Sr2NiO3 (space group No. 63) / DFT-HSE06 / computed bandgap: 0.67 eV
K2Sn2O3 (space group I213) / an optimally tuned hybrid with spin-orbit coupling / computed bandgap: 2.42 eV
AuInPb (space group No. 131) / DFT-r2SCAN / computed bandgap: 0.00 eV
Rb2KFeF6 (space group C2/m) / DFT-HSE06 / computed bandgap: 5.35 eV
Ra2MgWO6 (space group No. 225) / DFT-HSE06 / computed bandgap: 4.37 eV
Mn2VO4 (space group No. 141) / r2SCAN+U / computed bandgap: 0.54 eV
BaBeSiO4 (space group No. 173) / DFT-HSE06 / computed bandgap: 6.50 eV
K2Te5 (space group No. 63) / r2SCAN+rVV10 / computed bandgap: 0.16 eV